DFT results

When Tl3MoO4(HTeO3)·2H2O in #2 is calculated with r2SCAN+rVV10, the volume is 15 A^3/atom. When the rubidium barium indium arsenide RbBaInAs2 in #36 is calculated with the Wannier-Mott model (on r2SCAN's masses and permittivity), the Wannier exciton Bohr radius aX is 39.4 angstrom and the exciton binding energy in the hydrogenic Wannier model is 0.021 eV.